[DFT (LDA)] ZrSn2S6, free-standing 2D crystal: mean nearest-neighbor separation = 2.534 Å, thickness d from the bottommost to the topmost atom = 2.960 Å, lattice constant a = 3.603 Å, unit-cell edge length b = 18.86 Å, average distance from the S site to its 3 nearest neighbors = 2.548 Å
[PET-OMat-S (machine-learned potential)] TaSTe in F-43m, on the lattice of ReSTe: modulus of rigidity (Hill average) = 11.77 GPa, E_Hill = 33.68 GPa, elastic stiffness c11 = 94.79 GPa, elastic stiffness c12 = 73.41 GPa, elastic stiffness c44 = 12.55 GPa, Hill-averaged Poisson ratio = 0.430